DFT results

oxygen-doped wurtzite AlN (12.5% of the anion sites) with 4.17% compensating cation vacancies, fully relaxed Al46N42O6 supercell by r2SCAN+rVV10 → √(C33^D/ρ) 10.77 km s⁻¹
the gas-phase reaction ZnH(OEt) → Zn + EtOH by PBE0-D3(BJ) → absolute wavenumber of the transition state's imaginary normal mode 1093 1/cm, interatomic distance between zinc and hydrogen in the transition state, for the bond that breaks 1.613 Å, interatomic distance between zinc and oxygen in the transition state, for the bond that breaks 1.932 Å, interatomic distance between oxygen and hydrogen in the transition state, for the bond that forms 1.667 Å
hydroxylated monoclinic HfO2(-111), with 2.3 terminal OH and 2.3 bridging OH per nm², band of the bend of OH bonded to two Hf (the 2nd highest in wavenumber of 5 such; one mode per cell) at the reacting site after the step O-HfCl3* + H2O → O-HfCl2(OH)* + HCl (earlier: HfCl4 binds at O-H and loses Cl as HCl), 1.3 nm² cell by DFT (PBEsol) (remark: not checked against measurements; the product may have lower forms; rough, from few k-points) → sum of the two in-plane components of the infrared intensity per cell 270 km/mol
decomposition of surface-bound NH3 to surface-bound NH2 and hydrogen adatom on Mo(110) by RPBE//rev-vdW-DF2 (remark: not checked against measurements) → ΔE_rxn (species adsorbed separately) -0.65 eV
single gas-phase pair of neutral Rb and Ir atoms, lowest-energy electronic solution found, vs. two non-interacting atoms by scalar-relativistic PBE0 (remark: not checked against measurements) → interaction potential at an internuclear distance of 0.35 Å 9668.8 eV, interaction potential at an internuclear distance of 0.4 Å 6654.8 eV, interaction potential at an internuclear distance of 0.45 Å 4686.6 eV, interaction potential at an internuclear distance of 0.5 Å 3325.8 eV, interaction potential at an internuclear distance of 0.6 Å 1759.5 eV, interaction potential at an internuclear distance of 0.7 Å 1009.8 eV
gas-phase reaction Se(iPr)2 → Se(iPr) + iPr by CCSD(T)//PBE0-D3(BJ) → BDE at 298 K 269.3 kJ/mol
clean Si-Co-Si trilayer-terminated CoSi2(111), surface Si atom (bonded to 3 Co and 2 Si, and to C of the adsorbate; 0.1 Å below the adsorbate-free surface's top heavy atom; one of 2 alike) beside intact adsorbed C2H4, adsorption density 0.91 nm⁻² by r2SCAN on r2SCAN+rVV10 geometries → Bader charge on Si in the ground state 0.94 e, final-state Bader charge of Si, including the core-hole charge -0.11 e
SiCl2I2/CoSi(100) with mixed Co/Si termination by RPBE//rev-vdW-DF2 (remark: the same calculation in rev-vdW-DF2 missed its lab check; an adsorbed state has a lower form, perhaps behind a barrier) → E_ads (negative if bound) -0.20 eV, formation energy relative to HCl(g), SiH4(g), HI(g) and H2(g) -2.70 eV
CF4 on hydroxylated monoclinic ZrO2(-111) with 4.5 bridging OH per nm², associative (non-dissociative) adsorption at 0.75 nm⁻² by RPBE-D3//r2SCAN+rVV10 (remark: not checked against measurements) → adsorption energy E_ads (negative = exothermic) -0.15 eV
As_Si substitutional defect at the (101) twin boundary in MnP-type NiSi, Γ = 1/1.01 atoms/nm² by r2SCAN meta-GGA (remark: not checked against measurements; the fracture surfaces are metastable) → solute-induced change in the work of separation per solute atom in the Rice-Wang model, lowest-energy site on either fracture surface (negative = embrittling) -1.16 eV, change in ideal work of separation per area, solute in its most stable free-surface site on either side -0.18 J m⁻², surface segregation energy from a substitutional site in bulk NiSi, solute at its most stable site on either fracture surface (negative if bound) -1.41 eV
Si4O5N2/Si(001) stack, added S atom (bonded to 2 Si at 2.12 Å with an angle of 102°; 4.8 Å into the amorphous Si4O5N2 from the interface) at an N dangling bond (backed by two Si) with S in place of the N (charge 0; 4.8 Å into the amorphous Si4O5N2 from the interface) in a stack by PBEsol ΔSCF on HSE06 geometries (remark: atoms' shifts narrowly missed their lab check; one small model of the interface) → S 2p3/2 core-level binding energy referenced to the Si VBM, calibrated against one measured line 162.70 eV
NH2- and NH-covered beta-phase Si3N4(0001) (6.0 and 6.0 per nm², respectively), Cl atom (in Cl4W; bonded to W; one of 4 alike) of the adsorbed product of the step N-H* + WCl5 → N-WCl4* + HCl, adsorption density 0.67 nm⁻² by r2SCAN+rVV10 (remark: the product may have lower forms) → chlorine–tungsten bond length 2.34 Å, height along the surface normal, measured from the adsorbate-free slab's topmost heavy atom 2.2 Å